DFT results

r²SCAN + SOC gives the barium hafnium tin oxide Ba$_3$HfSn$_2$O$_9$ [P-3m1, #164] a SOC-induced valence-band spin splitting of 0.00 meV, a k-linear spin-splitting coefficient of the valence band of 0.00 eV Å, a SOC-induced conduction-band spin splitting of 0.00 meV and a conduction-band spin-splitting coefficient α of 0.00 eV Å.
r²SCAN + SOC predicts that AgCu(BF4)2 [P-3m1] has a SOC-induced valence-band spin splitting of 0.00 meV, a k-linear spin-splitting coefficient of the valence band of 0.00 eV Å, a SOC-induced conduction-band spin splitting of 0.00 meV and a conduction-band spin-splitting coefficient α of 0.00 eV Å.
r²SCAN + SOC predicts that C$_{15}$H$_{24}$N$_2$O$_4$ [P1, #1] has a SOC-induced valence-band spin splitting of 0.00 meV and a SOC-induced conduction-band spin splitting of 0.00 meV.
r²SCAN + SOC predicts that Th2TaNbN6 [P21/c] has a SOC-induced valence-band spin splitting of 0.00 meV, a k-linear spin-splitting coefficient of the valence band of 0.00 eV Å, a SOC-induced conduction-band spin splitting of 0.00 meV and a conduction-band spin-splitting coefficient α of 0.00 eV Å.
r²SCAN + SOC gives Cl2 H1 Rb3 [P-3m1, #164] a SOC-induced valence-band spin splitting of 0.00 meV, a k-linear spin-splitting coefficient of the valence band of 0.00 eV Å, a SOC-induced conduction-band spin splitting of 0.00 meV and a conduction-band spin-splitting coefficient α of 0.00 eV Å.
r²SCAN + SOC predicts that the lithium actinium oxide LiAcO$_2$ [Cmcm, #63] has a SOC-induced valence-band spin splitting of 0.00 meV, a k-linear spin-splitting coefficient of the valence band of 0.00 eV Å, a SOC-induced conduction-band spin splitting of 0.00 meV and a conduction-band spin-splitting coefficient α of 0.00 eV Å.
r²SCAN + SOC gives the rubidium nickel protactinium sulfide RbNiPaS$_3$ [Cmcm, #63] a SOC-induced valence-band spin splitting of 0.00 meV, a k-linear spin-splitting coefficient of the valence band of 0.00 eV Å, a SOC-induced conduction-band spin splitting of 0.00 meV and a conduction-band spin-splitting coefficient α of 0.00 eV Å.
r²SCAN + SOC gives As1 K2 Mg2 P1 [P4mm, #99] a SOC-induced valence-band spin splitting of 0.00 meV and a SOC-induced conduction-band spin splitting of 0.00 meV.
r²SCAN + SOC gives the bismuth cobalt oxide Bi$_3$CoO$_7$ [Ama2, #40] a SOC-induced valence-band spin splitting of 26 meV, a SOC-induced conduction-band spin splitting of 0.00 meV and a conduction-band spin-splitting coefficient α of 0.10 eV Å.
r²SCAN + SOC gives C$_{10}$H$_{14}$B$_2$CdCl$_4$N$_2$O$_4$ [P-1, #2] a SOC-induced valence-band spin splitting of 0.00 meV, a k-linear spin-splitting coefficient of the valence band of 0.00 eV Å, a SOC-induced conduction-band spin splitting of 0.00 meV and a conduction-band spin-splitting coefficient α of 0.00 eV Å.
r²SCAN + SOC gives Br3 Hg2 I1 [Pmm2, #25] a SOC-induced valence-band spin splitting of 25 meV, a k-linear spin-splitting coefficient of the valence band of 0.40 eV Å, a SOC-induced conduction-band spin splitting of 0.00 meV and a conduction-band spin-splitting coefficient α of 0.22 eV Å.
r²SCAN + SOC gives Li2ZnN2H2 [Pbcn] a SOC-induced valence-band spin splitting of 0.00 meV, a k-linear spin-splitting coefficient of the valence band of 0.00 eV Å, a SOC-induced conduction-band spin splitting of 0.00 meV and a conduction-band spin-splitting coefficient α of 0.00 eV Å.
r²SCAN + SOC predicts that C$_9$H$_{13}$N$_3$O$_3$ [P-1, #2] has a SOC-induced valence-band spin splitting of 0.00 meV, a k-linear spin-splitting coefficient of the valence band of 0.00 eV Å, a SOC-induced conduction-band spin splitting of 0.00 meV and a conduction-band spin-splitting coefficient α of 0.00 eV Å.
r²SCAN + SOC predicts that Ag1 Lu1 O1 Te1 [P4/nmm, #129] has a SOC-induced valence-band spin splitting of 0.00 meV, a k-linear spin-splitting coefficient of the valence band of 0.00 eV Å, a SOC-induced conduction-band spin splitting of 0.00 meV and a conduction-band spin-splitting coefficient α of 0.00 eV Å.
r²SCAN + SOC predicts that Sr3In2O5F2 [I4/mmm] has a SOC-induced valence-band spin splitting of 0.00 meV, a k-linear spin-splitting coefficient of the valence band of 0.00 eV Å, a SOC-induced conduction-band spin splitting of 0.00 meV and a conduction-band spin-splitting coefficient α of 0.00 eV Å.
r²SCAN + SOC predicts that the cesium potassium copper arsenide CsKCuAs [P2$_1$/m, #11] has a SOC-induced valence-band spin splitting of 0.00 meV, a k-linear spin-splitting coefficient of the valence band of 0.00 eV Å, a SOC-induced conduction-band spin splitting of 0.00 meV and a conduction-band spin-splitting coefficient α of 0.00 eV Å.
r²SCAN + SOC gives the potassium strontium cadmium sulfide K$_2$SrCd$_2$S$_4$ [C2/m, #12] a SOC-induced valence-band spin splitting of 0.00 meV, a k-linear spin-splitting coefficient of the valence band of 0.00 eV Å, a SOC-induced conduction-band spin splitting of 0.00 meV and a conduction-band spin-splitting coefficient α of 0.00 eV Å.
r²SCAN + SOC gives α-vanadium pentoxide a SOC-induced valence-band spin splitting of 0.00 meV, a k-linear spin-splitting coefficient of the valence band of 0.00 eV Å, a SOC-induced conduction-band spin splitting of 0.00 meV and a conduction-band spin-splitting coefficient α of 0.00 eV Å.
r²SCAN + SOC predicts that LiAgHgCl4 [Imma] has a SOC-induced valence-band spin splitting of 0.00 meV, a k-linear spin-splitting coefficient of the valence band of 0.00 eV Å, a SOC-induced conduction-band spin splitting of 0.00 meV and a conduction-band spin-splitting coefficient α of 0.00 eV Å.
r²SCAN + SOC gives K8 Sb2 Te1 [Immm, #71] a SOC-induced valence-band spin splitting of 0.00 meV, a k-linear spin-splitting coefficient of the valence band of 0.00 eV Å, a SOC-induced conduction-band spin splitting of 0.00 meV and a conduction-band spin-splitting coefficient α of 0.00 eV Å.
r²SCAN + SOC gives Al7Se10 [R32] a SOC-induced valence-band spin splitting of 28 meV and a SOC-induced conduction-band spin splitting of 13 meV.
r²SCAN + SOC gives the lead magnesium bromide PbMgBr$_4$ [P2/m, #10] a SOC-induced valence-band spin splitting of 0.00 meV, a k-linear spin-splitting coefficient of the valence band of 0.00 eV Å, a SOC-induced conduction-band spin splitting of 0.00 meV and a conduction-band spin-splitting coefficient α of 0.00 eV Å.
r²SCAN + SOC predicts that C4 Na4 O16 Ti1 Zr2 [C2/c, #15] has a SOC-induced valence-band spin splitting of 0.00 meV, a k-linear spin-splitting coefficient of the valence band of 0.00 eV Å, a SOC-induced conduction-band spin splitting of 0.00 meV and a conduction-band spin-splitting coefficient α of 0.00 eV Å.
r²SCAN + SOC gives Ca1 O6 Pd1 Se1 [P312, #149] a SOC-induced valence-band spin splitting of 71 meV and a SOC-induced conduction-band spin splitting of 18 meV.